Computed values

Within PBEsol, Cd₃MgS₂Te₂ in Amm2 is found to have a m_e* of 0.11 m₀.

Within r2SCAN, K2Na2Cu4Te3Se in Cm is found to have a m_e* of 0.13 m₀.

Within r2SCAN, Mg5Hg3S8 in P3m1 is found to have a m_e* of 0.20 m₀.

Within LDA, As₈Ca₅ in C2/m is found to have a m_e* of 0.35 m₀.

Pb₅SSe₂Te₂ in R3m was studied in HSE06 (remark: doubtful), where its m_e* equals 0.15 m₀.

Within PBEsol, CdK₂O₄Ti in I4̄ is found to have a m_e* of 0.67 m₀.

Within HSE06, Ca₂O₃Zn in P2₁/m is found to have a m_e* of 0.37 m₀.

Within TASK, Ga₂Li₂SSe₃ in C2 is found to have a m_e* of 0.48 m₀.